Simulation summary

crystal, theory, valence-band offset (film minus the substrate) [eV], conduction-band offset (film minus the substrate) [eV]
cubic CdS(110)/Lu2O3(110) junction, r2SCAN+rVV10 with HSE06 band edges, 0.955, -2.65